Simulation summary

AuAsSe (space group Cm)
functional: r²SCAN+rVV10
arsenic electric field gradient (V<sub>zz</sub>): 15.9 ×10²¹ V/m²
As-site field-gradient asymmetry parameter: 0.21
magnitude of the As quadrupole coupling constant: 120 MHz
position of the highest-frequency peak in the arsenic NQR spectrum: 60.4 MHz
selenium electric field gradient (V<sub>zz</sub>): 18.1 ×10²¹ V/m²
Se-site field-gradient asymmetry parameter: 0.33

La<sub>4</sub>SbTe<sub>2</sub>S (space group P2/m)
functional: r²SCAN+rVV10
centre of gravity of the occupied S 3p states with respect to the Fermi energy: -4.63 eV